{"formula": "orthorhombic AlNi3Sc3 (011) surface", "sg": "Cmcm", "case": "non-spin-polarized", "xc": "r2SCAN", "surface energy [J/m2]": 1.61}
{"formula": "ThNi2Al", "sg": "P63/mmc", "case": "(0001) surface, no spin", "xc": "r2SCAN", "surface energy [J/m2]": 1.56}
{"formula": "α-As2Te3", "xc": "HSE06", "calculated band gap [eV]": 0.76, "experimental value": "band gap 1.0 eV (298 K)"}
{"formula": "Bi2Mn2O7", "sg": "C2/m", "xc": "r²SCAN+U", "largest atomic moment [μB]": 4.09, "magnetisation [T]": 0.00, "size of the spin polarisation at Fermi level [%]": 0.00, "lead of parallel spins over the best other order [meV per magnetic atom]": -30}
{"formula": "tetragonal FeNb4P (321) surface", "sg": "I422", "xc": "r2SCAN", "surface energy [J/m2]": 2.53}
{"formula": "rhombohedral SnMgBi2O6", "sg": "R3", "xc": "r2SCAN", "energy of formation [eV/atom]": -1.78}
{"formula": "Y3CoAl3", "sg": "Cmcm", "xc": "r2SCAN", "bulk modulus [GPa]": 71}
{"formula": "tetragonal Ni12Fe3Nb", "sg": "P4/mmm", "xc": "r2SCAN", "remark": "the magnetic order is undecided", "net moment [μB/atom]": 0.00}
{"formula": "cubic Zn3MgS4", "sg": "P-43m", "xc": "r²SCAN+rVV10", "shear modulus [GPa]": 30, "Young's modulus [GPa]": 79}
{"formula": "Tl2SnS3", "sg": "Cmcm", "xc": "r2SCAN", "mass that the first step gives off as S [%]": 2.6}
{"formula": "cubic NiYSb", "sg": "F-43m", "case": "element: Y", "xc": "PBEsol", "remark": "with PBEsol standing in", "mean shielding of ⁸⁹Y [ppm]": 1241}
{"formula": "CaGeTe2", "sg": "Pm", "xc": "HSE06", "calculated least direct gap [eV]": 1.39}
{"formula": "orthorhombic Mg6Ge2Si", "sg": "Immm", "xc": "the RPA on a reaction (on r²SCAN's orbitals)", "energy to give off solid Mg by the RPA [eV per Mg atom]": 0.32}
{"formula": "rhombohedral Ag3Cs3Sb2", "sg": "R-3m", "xc": "r²SCAN+rVV10", "shear modulus [GPa]": 7.8, "Young's modulus [GPa]": 20.6}
{"formula": "tetragonal IrKAs (001) surface", "sg": "P4/nmm", "xc": "r²SCAN+rVV10", "work function [eV]": 2.58}
{"formula": "wurtzite-derived BeSiN2", "xc": "AFQMC on cohesion (with the RPA's size correction)", "cohesive energy by AFQMC [eV per atom]": 5.92, "share of the cohesive energy that comes from correlation [%]": 33}